Computed values

La_Ti substitutional defect in the Ti₃AlC(001)/m-HfO₂(001)/Ti₃AlC(001) heterostructure, electrode surface layer at interface 1, site coordination 4 Al + 1 C + 1 O, 7.5×10¹³/cm² by r²SCAN (remark: one site in one model) → La–O bond length, the shortest bond of the La atom 2.41 Å, charge state of the La atom by Bader charge partitioning 1.22 e
La on Ta's site in a stack of amorphous Al2O3 between TaN(001) electrodes with 4.8 more O per nm², 0.8 Å from the electrode's outer plane at interface 1, at a site bonded to 5 N + 1 O, 8.0×10¹³ per cm² by r²SCAN (remark: one site in one model) → La–O bond length, the shortest bond of the La atom 2.36 Å, charge state of the La atom by Bader charge partitioning 2.01 e